trigonal Al4As3P in #156
functional: DFT (PBEsol)
remark: without LO-TO splitting
highest Γ-point phonon frequency: 428 cm⁻¹